Computed values

Calculations on monoclinic BiGaO3 (Cm) (external pressure of 9 GPa) with HSE06 hybrid DFT yield a calculated lowest direct band-gap energy E_dir of 3.839 eV.
With HISS, we obtain for monoclinic GeI2Sr4Te (P2/m) (uniaxial [100] strain of -1.5%) a calculated lowest direct band-gap energy E_dir of 0.798 eV, a strain energy E_s of 1.088 meV per atom and a uniaxial stress (tension positive) of -0.597 GPa.
With HSE06 hybrid DFT, we obtain for cubic CaO4Sr3 (Pm-3m) (uniaxial [001] strain of +1%) a calculated lowest direct band-gap energy E_dir of 4.815 eV, a strain energy E_s of 0.684 meV per atom and a uniaxial stress (tension positive) of 1.526 GPa.
Calculations on orthorhombic Au2BaP4 (Fddd) with evGW0@r²SCAN yield a calculated lowest direct band-gap energy E_dir of 1.328 eV.
With DD-RSH-CAM, we obtain for orthorhombic GeLi2Se3 (Imm2) ((001)-plane biaxial strain: +2%) a calculated lowest direct band-gap energy E_dir of 2.187 eV.
Calculations on rhombohedral C2GeSi (R3m) with DD-RSH-CAM yield a calculated lowest direct band-gap energy E_dir of 3.778 eV.
With HSE06 hybrid DFT, we obtain for tetragonal GaN4PZn2 (I-4) a calculated lowest direct band-gap energy E_dir of 4.409 eV.
Calculations on monoclinic As3BiCd2Si2 (C2) with HSE06 hybrid DFT yield a calculated lowest direct band-gap energy E_dir of 0.634 eV and a hole conductivity effective mass (directional harmonic mean) of 0.098 m_e.
Calculations on CdSe (R3m) with DSH yield a calculated lowest direct band-gap energy E_dir of 1.736 eV. In experiments on CdSe (hexagonal, P63mc), the band gap is 1.74 eV.
With DFT (PBEsol), we obtain for GaAl2P3 (P3m1) (at 2 GPa) a calculated lowest direct band-gap energy E_dir of 2.132 eV.
Calculations on rhombohedral HgSe2Zr (R-3m) with revM06 yield a calculated lowest direct band-gap energy E_dir of 2.090 eV.
Calculations on ZnCd4SSe4 (Imm2) with SCAN+rVV10 yield a calculated lowest direct band-gap energy E_dir of 1.060 eV.